First-principles data

Task: estimate the DFT (PBE) result for VCrSe2 (vanadium chromium selenide) (space group C2/m) (-2.4% uniaxial strain along [010]).
Answer: maximum first-shell Cr–neighbour separation r_max 3.032 angstrom and mean ε_trans 0.760 %

Task: estimate the SevenNet-l3i5 (machine-learned potential) result for NaO (sodium oxide) (space group Immm).
Answer: wavenumber of the lowest-lying optical phonon at the Brillouin zone centre (negative if imaginary) 154.6 cm^-1